Simulation summary

formula; case; theory; remark; z(outermost O) − z(outermost cations) in the film (z pointing outward) [Å]
short-circuited TiN(111)/HfO2(001)/TiN(111) capacitor with a polar Pca2_1 film and Ti-terminated electrodes; 8 cation planes thick, rock-salt TiN strained to fit the film, abrupt single-domain model, polarization counted from cubic fluorite, with 1/2 O added and 1/2 H added for each outermost cation at its top interface, polarized away from the top interface, at the interface that the polarization points away from; r²SCAN+rVV10; not checked against measurements; 1.72